gaseous Ti(GeH3)(NMe2)3⁺, doublet, cation of: tris(dimethylamido)(germyl)titanium by ωB97X-D3(BJ) => R_Ti–Ge 2.577 Å, Ti–N distance (center to ligand) 1.872 Å, narrowest Ge–Ti–N angle 80 degrees, largest Ge–Ti–N bond angle 81 degrees, N–Ti–N valence angle 117 degrees
the reaction Ir(chd)* + O* → Ir* + cyclo[CH(O)CHCH2CH2CHCH]* on Ir(100), chd: 1,3-cyclohexadiene by harmonic transition-state theory on RPBE//rev-vdW-DF2 (remark: the saddle is only one stage's, and another may be higher; DFT didn't follow the whole path) => log10 of the forward rate coefficient in s⁻¹ per surface site at 200 °C, for unit coverages of the reactants -15.0, log10 of the forward rate coefficient in s⁻¹ per surface site at 300 °C, for unit coverages of the reactants -10.3, log10 of the forward rate coefficient in s⁻¹ per surface site at 400 °C, for unit coverages of the reactants -7.0, log10 of the reverse reaction rate per site in s⁻¹ at unit coverages and 300 °C 0.7
the second intermediate in the aqueous cleavage of the Si-O bond of Si(CH3)2(OH)-OSi(OH)3 (a cluster model of a low-k organosilicate) by HF with H3PO4, 3 further explicit waters, etchant at 1 mol/L, its parts already together, associative path; at this point: adduct by ωB97M-V/SMD//B3LYP-D4 => WBI of the Si–O bond to the leaving group 0.44, IAO charge on the central Si atom 1.68 e, IAO charge on the leaving O -1.01 e, WBI(Si–F, new bond) 0.41
*MoO2Cl2 → *MoOCl2 + *O on Mo(321) predosed with boron to 16.2 atoms nm⁻², simulation cell of 1.11 nm² in the surface plane by harmonic transition-state theory on RPBE//rev-vdW-DF2 (remark: the search may have missed a lower arrangement of the layer; may be too fast, as any rise to the separated fragments isn't counted) => log₁₀ of the surface reaction probability per collision from the gas phase at 300 °C -1.6